{"formula": "one W atom on a free-standing 1H-MoSe2 monolayer with an Se tetravacancy, two adjacent sites vacant in both the top and bottom faces", "case": "where it lands", "xc": "r2SCAN+rVV10", "remark": "this method missed its lab check", "normal distance to the central plane of the 2D layer [angstrom]": 1.53}
{"formula": "AlSb", "case": "Cr_i center", "xc": "r2SCAN+rVV10", "remark": "a lower state may be missing; the guest may have taken a host atom's site", "unpaired-electron count n_unp at a net charge of -1": 5, "Cr local moment for q = -1 (PAW sphere) [μB]": 3.49}
{"formula": "(0001) surface of ruthenium with every fcc hollow occupied by one hydrogen atom", "case": "N atom (bonded to 2 C and Hf; N-C 1.45 Å, N-Hf 2.14 Å) of intact adsorbed Hf(NMe2)4, coverage 0.99 per nm²", "xc": "r2SCAN ΔSCF on r2SCAN+rVV10 geometries", "remark": "its lab check passed, but had no case like this; partly dissociated, with a bond stretched by over 18%; a bond of the surface opens", "N 1s binding energy (referenced to the Fermi level, calibrated to one measured line) [eV]": 397.19}
{"formula": "Si0.5Ge0.5(100)(2×1) with one H per dimer atom, after H-to-I exchange of 3.3 H/nm²", "case": "reaction H(surface) + HI(g) → I(surface) + H2(g), 1.23 nm² cell", "xc": "r2SCAN+rVV10", "remark": "this method missed its lab check on metals; one random arrangement of the alloy", "integral reaction energy at this coverage, averaged from zero coverage [eV]": -0.99, "interval-averaged reaction energy (coverage from 1.6/nm² to the current coverage) [eV]": -0.98}
{"formula": "decomposition of surface-bound CCCHO to surface-bound CHCC and oxygen adatom on Rh(211)", "xc": "harmonic transition-state theory on optB88-vdW//rev-vdW-DF2", "remark": "the same calculation in rev-vdW-DF2 missed its lab check on barriers", "log10 k_fwd (s⁻¹) at 200 °C": 2.0, "log10 k_fwd (s⁻¹) at 300 °C": 3.9, "log10 k_fwd (s⁻¹) at 400 °C": 5.2, "log10 kb (s⁻¹ per site, unit coverages) at 300 °C": 1.9}
{"formula": "gas-phase dissociation Bi(NMe2)⁺ → Bi + NMe2⁺", "xc": "ωB97M-V//ωB97X-D3(BJ)", "remark": "not checked against measurements; a ground state's spin is unsure; the ion is taken intact, though it has a lower isomer", "D(0 K) [eV]": 3.50}
{"formula": "Ni substituting for Co at the Σ11 (113)[1-10] symmetric tilt grain boundary in fluorite CoSi2", "case": "1.07 solute atoms per nm²", "xc": "r2SCAN + Landauer transport", "remark": "this method missed its lab check on pure metals' clean boundaries; the solute hardly binds there; the solute's site lies off the boundary plane; may not be converged", "excess specific resistance relative to the clean boundary [fΩ m²]": 0.080, "Sharvin-corrected specific resistance [fΩ m²]": 2.07, "average electron reflection coefficient [%]": 62.4, "specific Landauer conductance (per unit area) [×10¹⁵ S/m²]": 0.3018}
{"formula": "HF on bare (11-20)-oriented 4H-SiC", "case": "coverage 0.93 per nm², reacted: split into F (on Si) and H (on C), 1 F-H bond opened", "xc": "r2SCAN+rVV10", "min. d(F–Si), adsorbate F to surface Si [angstrom]": 1.59, "min. d(H–C), adsorbate H to surface C [angstrom]": 1.10}